First-principles data

[r²SCAN+rVV10] LiNbO3-type magnesium metatitanate in R3c, No. 161, P on the Mg site, 1 of 8 replaced (remark: doubtful: it includes the strain energy of another functional's geometry): substitution energy E_sub = 6.33 eV
[HSE06+D3(BJ)] HfSnS2Se2 in P-3m1, No. 164, Ga on the Sn site, 1 of 4 replaced (remark: doubtful: it includes the strain energy of another functional's geometry): substitution energy E_sub = 0.79 eV